DFT results

r2SCAN gives SrCa2F6 in P-31m (+1.6% biaxial strain parallel to (0001)) (remark: without LO-TO splitting) a highest-frequency Γ mode without LO–TO splitting of 388 1/cm.